When the point defect Si(Mo) in molybdenite (MoS₂) (space group P6₃/mmc, No. 194) is calculated with DD-RSH-CAM, the distance from the Si atom to its nearest neighbour, S (charge 0) is 2.21 Å, the displacement of the Si atom from the lattice site (charge 0) is 0.51 Å, the distance from the Si atom to its nearest neighbour, S (charge -1) is 2.29 Å, the displacement of the Si atom from the lattice site (charge -1) is 0.02 Å, the distance from the Si atom to its nearest neighbour, S (charge -2) is 2.30 Å and the displacement of the Si atom from the lattice site (charge -2) is 0.01 Å.